Crystal; Case; Method; Remark; Result
Si dangling bond (backed by three C) with the Si replaced by P, near the interface of Al2O3 on 4H-SiC(0001); 0.9 Å inside 4H-SiC from interface 1, Al2O3/4H-SiC on the (0001) Si face; HISS; "one site in one model; not checked against measurements"; passivation reaction energy (negative if exothermic) exchanging atoms with black P and Si (Fermi level at mid-gap of 4H-SiC) -0.19 eV
Si dangling bond (backed by one Ge, one O and one Si) with P in place of the Si near the interface of SiO2 on Si0.5Ge0.5(001) strained to Si; at a depth of 0.7 Å in the Si0.5Ge0.5 from interface 2; DFT-r2SCAN; "one site in one model; not checked against measurements"; passivation reaction energy (negative if exothermic) exchanging atoms with black P and Si (Fermi level at mid-gap of Si0.5Ge0.5) -0.17 eV
Si dangling bond (backed by three O) with P in place of the Si near the interface of SiO2 on Si0.75Ge0.25(001) strained to Si; a-SiO2 side of interface 2, d = 3.6 Å; DFT-r2SCAN; "one site in one model; not checked against measurements"; passivation reaction energy (negative if exothermic) exchanging atoms with black P and Si (Fermi level at mid-gap of Si0.75Ge0.25) 1.07 eV